Simulation summary

## GeSi3C3Sn (Cm), under biaxial strain of +1% in the (010) plane
PBEsol on HSE06 bands + SOC results
electron mobility at 300 K (mean over directions): 1877 cm²/(V s)
electron mobility at 300 K (in the strained plane, on average): 1986 cm²/(V s)
electron mobility at 300 K (normal to the strained plane): 1660 cm²/(V s)
hole mobility at 300 K (mean over directions): 562.1 cm²/(V s)
hole mobility at 300 K (in the strained plane, on average): 820.0 cm²/(V s)

## ZnTe (F-43m), shear strain of +3% between the [001] and [110] directions
PBEsol on HSE06 bands + SOC results
electron mobility at 300 K (mean over directions): 1235 cm²/(V s)
hole mobility at 300 K (mean over directions): 215.3 cm²/(V s)
lab value: unstrained ZnTe (zinc blende, F-43m): hole mobility = 100 cm²/(V s) (approximate); unstrained ZnTe (zincblende, F-43m): electron mobility = 340 cm²/(V s) (300 K, intrinsic)

## Hf2N2Se (P-3m1)
PBEsol on HSE06 bands + SOC results
electron mobility at 300 K (mean over directions): 142.2 cm²/(V s)
electron mobility at 300 K (in the basal plane): 164.7 cm²/(V s)
electron mobility at 300 K (along c): 97.05 cm²/(V s)
hole mobility at 300 K (mean over directions): 84.44 cm²/(V s)
hole mobility at 300 K (in the basal plane): 107.9 cm²/(V s)
hole mobility at 300 K (along c): 37.51 cm²/(V s)

## ordered Ga0.25Al0.75N (R-3m), under biaxial strain of -1% in the (0001) plane
PBEsol on HSE06 bands + SOC results
electron mobility at 300 K (mean over directions): 469.1 cm²/(V s)
electron mobility at 300 K (in the strained plane, on average): 460.7 cm²/(V s)
electron mobility at 300 K (normal to the strained plane): 486.1 cm²/(V s)
lab value: Ga0.25Al0.75N (alloy, P63mc): electron mobility = 21.1 cm²/(V s) (film, 9.5e+18 carriers per cm³, n-type, Si-doped)

## Al3P2Sb (I-4m2), -2% biaxial strain in the (001) plane
PBEsol on HSE06 bands + SOC results
electron mobility at 300 K (mean over directions): 481.4 cm²/(V s)
electron mobility at 300 K (in the strained plane, on average): 432.6 cm²/(V s)
electron mobility at 300 K (normal to the strained plane): 578.8 cm²/(V s)
hole mobility at 300 K (mean over directions): 108.2 cm²/(V s)
hole mobility at 300 K (in the strained plane, on average): 143.2 cm²/(V s)
hole mobility at 300 K (normal to the strained plane): 38.32 cm²/(V s)

## 2H-MoTe2 (P63/mmc), -1% uniaxial strain along [0001]
PBEsol on HSE06 bands + SOC results
remark: doubtful
electron mobility at 300 K (mean over directions): 156.0 cm²/(V s)
electron mobility at 300 K (along the stress): 165.9 cm²/(V s)

## GaBP2 (P-4m2), pressure: 2 GPa
PBEsol on HSE06 bands + SOC results
electron mobility at 300 K (mean over directions): 1419 cm²/(V s)
electron mobility at 300 K (along c): 2119 cm²/(V s)
hole mobility at 300 K (in the basal plane): 740.9 cm²/(V s)

## MgS2 (Pnnm)
PBEsol on HSE06 bands + SOC results
electron mobility at 300 K (mean over directions): 38.21 cm²/(V s)
hole mobility at 300 K (mean over directions): 20.99 cm²/(V s)